crystal  case  functional  remark  result
bare Rh(111) surface  reaction N2H4 → NH2* + NH2* (dissociative adsorption), 0.99 nm² simulation cell  transition-state theory on RPBE//r²SCAN+rVV10  r2SCAN+rVV10 missed its lab check on barriers; its electronic state is in doubt; r2SCAN+rVV10's magnetism here may be an artefact  log10 k (s⁻¹) for barrier crossing from the adsorbed state, 100 °C 9.7; log10 k (s⁻¹) for barrier crossing from the adsorbed state, 200 °C 10.4; log10 k (s⁻¹) for barrier crossing from the adsorbed state, 300 °C 10.8; log10 k (s⁻¹) for barrier crossing from the adsorbed state, 400 °C 11.2
Si-C cleavage by HF(aq) in Si(OH)F2-CH2SiH3 (cluster model for SiC or SiCO)  explicit solvation by 3 further H2O, 1 mol dm⁻³ etchant, associative mechanism as an alternative to the lowest route found  r²SCAN-D4/SMD//B3LYP-D4  this method missed its lab check  overall free-energy barrier ΔG‡ (25 °C, largest climb from the reactants or any earlier minimum) 130.2 kJ mol⁻¹
aqueous equilibrium [Bi(C3H4N2)(H2O)7]³⁺ ⇌ [Bi(C3H4N2)(OH)(H2O)4]²⁺ + 2 H2O + H⁺  ligand, in any protonation state: pyrazole  PBE0-D3(BJ)/SMD//B3LYP-D4 with no outer waters and a literature proton hydration energy  the same calculation in ωB97M-V/SMD missed its lab check; the method's mean absolute error on like measurements is 4.1 log units  pKa (25 °C) -1.4
the gas-phase dissociative electron attachment e⁻ + Ni(allyl) → Ni + allyl⁻  -  r²SCAN-D4//ωB97X-D3(BJ)  not checked against measurements; an electronic state is unsure  thermodynamic threshold energy at 0 K 1.72 eV
a-InGaZnO (In:Ga:Zn = 4:1:1) with one O atom replaced by N  on O site, pre-defect bond distances to Ga/In/In = 1.82/2.11/2.17 Å, EC − EF = 0, w.r.t. ½N2 and ½O2  DD-PBE0  a learned potential made the glass; not checked against measurements, and a related check on crystals missed; a single hole may be bound too weakly; one site in one model  formation energy of the defect in the 0 charge state 4.79 eV
SiO2(101) (α-cristobalite, single SiOH: 4.9 nm⁻²)  O atom (in C4H9AlO; bonded to C and Al; accepting an H bond from O) of the adsorbed product of the step O-AlMe(OiPr)* + H → O-AlMe(OCMe2)* + H2 (earlier: AlMe2(OiPr) monomer binds at O-H and loses Me as CH4), θ = 0.61 nm⁻²  HSE06 ΔSCF on r²SCAN+rVV10 geometries  its lab check passed, but had no case like this; the product may have lower forms  O 1s core-level binding energy (CLBE, from the surface's pre-adsorption vacuum level, aligned to one measured peak) 537.04 eV; O 1s CLS relative to the substrate component -0.91 eV
amorphous InGaZnO4 of low density (5.53 g/cm³)  In atom (bonded to 5 O; to 6 O without the defect; 2.39 Å from the defect) at an O vacancy (charge +2; the missing O was bonded to 3 In; nearest metals In at 2.3 Å, In at 2.4 Å, In at 3.0 Å, Ga at 3.5 Å and In at 3.6 Å)  HSE06 on r²SCAN geometries  such values missed their lab check, which had only other elements; a learned potential made the glass; includes a lasting rearrangement of the glass  QCC C_Q for In-115 -254 MHz
indium zinc oxide (amorphous, 1 In per 2 Zn)  In atom (with a share of the trapped electrons; neighbours O at 2.10, 2.30 and 2.33 Å; nearest metal Zn at 2.58 Å; 3.13 Å from the defect) at interstitial H (charge -1; as a hydroxyl; nearest metals Zn at 2.3 Å, Zn at 2.4 Å, Zn at 2.5 Å, In at 2.8 Å and Zn at 3.0 Å)  r²SCAN ΔSCF  not checked against measurements; a learned potential made the glass; metals trap two of the electrons, and in HSE06 such forms are almost never as stable as charge +1; without the cell's charged background, about 0.2 eV higher per unit of positive charge  In 3d BE shift vs. mean In BE of the defect-free film 0.03 eV
Ag substituting for Al at the Σ5 (310)[001] symmetric tilt grain boundary in CsCl-type NiAl  3.86 solute atoms per nm²  r²SCAN + Landauer transport  this method missed its lab check on pure metals' clean boundaries; the solute changed the boundary's structure; may not be converged  solute-induced increase in specific grain boundary resistance 0.113 fΩ m²; area-normalized resistance 0.688 fΩ m²; average electron reflection coefficient 40.8 %; area-normalised Landauer conductance, G/A 0.5925 ×10¹⁵ S/m²
MeOH adsorbed on hydroxylated β-Ga2O3(010), with 5.8 terminal OH and 5.8 bridging OH per nm²  molecularly adsorbed at 0.73 per nm²  r²SCAN+rVV10  -  minimum O-Ga distance between adsorbate O and surface Ga 2.13 angstrom; minimum H···O distance of the O–H···O hydrogen bonds donated by the adsorbate 2.12 angstrom; largest change in O-H bond length on adsorption 0.018 angstrom; largest change in C-O bond length on adsorption 0.016 angstrom; largest change in C-H bond length on adsorption -0.005 angstrom
Hf(MeCp)2Me(OMe) adsorbed on bare Ru(0001)  coverage 0.63 per nm², reacted: split into HfC13H17O (on Ru) and CH3 (on Ru), 1 Hf-C bond opened  r²SCAN+rVV10  this method missed its lab check; other products may be lower  ΔE_ads, reactive, from the gas phase (exothermic < 0) -2.90 eV
gas-phase reaction e + GeHFCl2 → GeHCl2 + F⁺ + 2e  -  PBE0-D3(BJ)//ωB97X-D3(BJ)  not checked against measurements  thermodynamic threshold energy at 0 K 22.53 eV